the reaction SiCl3* → SiCl2* + Cl* on Ni-terminated δ-Ni2Si(100) (axes b < a < c) precovered with 13.4 Si per nm² (1.05 nm² cell) was studied in optB88-vdW//rev-vdW-DF2 (remark: not checked against measurements; the surface itself rearranges; the layer rearranges into a higher form than its reference, and a lower one may exist), where its reaction energy relative to isolated adsorbed species, without coadsorbate interactions equals -0.62 eV.
A C atom (in C6H6N; bonded to H and 2 C; one of 5 alike) of the adsorbed product of the step OH* + aniline → NHPh* + H2O on hydroxylated β-Ga2O3(010), with 5.8 terminal OH and 5.8 bridging OH per nm² (coverage 0.73 per nm²) was studied in HSE06 ΔSCF on r2SCAN+rVV10 geometries (remark: not checked against measurements; the product may have lower forms), where its core-level C 1s binding-energy shift (relative to C bonded to H and 2 C in gaseous aniline, C-C 1.39 to 1.40 Å) equals -1.14 eV.